Within r²SCAN, Ti2MoAu in P4/mmm is found to have a volumetric mass density of 9.94 g/cm3, an energy above the convex hull of competing phases of -34 meV/atom, an E_coh of 4.98 eV/atom and an electronic density of states at the Fermi level N(E_F) of 0.79 per eV per atom.

Within HSE, lanthanum yttrium oxide (LaYO3) in P3m1 is found to have a theoretical minimum direct energy gap of 5.98 eV and a theoretical E_gap with SO coupling of 5.51 eV.

Within r²SCAN+rVV10, vanadium gallium carbide (V5GaC2) in Immm is found to have a volumetric mass density of 6.44 g/cm3, an energy above the convex hull of competing phases of 45 meV/atom, an E_coh of 5.89 eV/atom and an electronic density of states at the Fermi level N(E_F) of 0.38 per eV per atom.

titanium vanadium oxide (TiV2O6) in Cm was studied in Boltzmann equation in the hybrid HSE06, where its coherence fraction κ_C/κ_L at 300 K (HSE06, BTE) equals 6.35 % and its average phonon linewidth as a percentage of frequency at 300 K from a BTE calculation at the HSE06 level equals 2.82 %.

Within r²SCAN, intermetallic BaAu10Pb in Pmmm is found to have an atomic volume of 21.6 A^3/atom.

Within r²SCAN+rVV10, a (041) slab of potassium barium oxide (KBa2O) in Cmme is found to have a surface energy σ of 0.24 J/m².

Within AMSET (on r²SCAN's bands), K2SnAs2S6 in P-3 is found to have an electron mobility in the photodiode of 29.0 cm²/(V s) and a hole mobility in the photodiode of 3.2 cm²/(V s).

Within vdW-DF-cx, intermetallic Hg8In in I4/mmm is found to have a volumetric mass density of 12.93 g/cm3, an energy above the convex hull of competing phases of 0 meV/atom and an electronic density of states at the Fermi level N(E_F) of 0.26 per eV per atom.

trirutile LiFe2F6 in P42nm (temperature: 300) was studied in HSE, where its relative weight of the four-phonon channel in the scattering of phonons that carry heat, from HSE06-based Boltzmann transport at 300 K equals 10.1 % and its Λ at κ_cum/κ_L = 0.5 (HSE06 phonon BTE, 300 K) equals 8.0 nm.

AlSiCN in P3m1 was studied in HSE, where its theoretical minimum direct energy gap equals 5.28 eV.

thallium lanthanum iodide (TlLaI) in R-3m was studied in r²SCAN+rVV10, where its lattice thermal conductivity along the a axis at 300 K from the Boltzmann transport equation with r2SCAN equals 3.18 W m⁻¹ K⁻¹, its κ_ph(300 K) parallel to b from the Peierls–Boltzmann equation at the r²SCAN level equals 3.18 W m⁻¹ K⁻¹, its c-axis κ_lat at 300 K from first-principles Boltzmann transport (r²SCAN) equals 0.64 W m⁻¹ K⁻¹, its MFP below which phonons contribute 50% of κ_lat at 300 K (r²SCAN, BTE) equals 39.0 nm, its isotopically pure average lattice thermal conductivity at 300 K (r2SCAN, BTE) equals 2.34 W m⁻¹ K⁻¹ and its 4-phonon to total scattering rate ratio for heat-carrying modes (phonon BTE, r2SCAN, 300 K) equals 12.6 %.

Within r²SCAN, rubidium thorium fluoride (RbThF5) in Pbcm is found to have a C_Q(²²⁹Th) of 1576.5 MHz.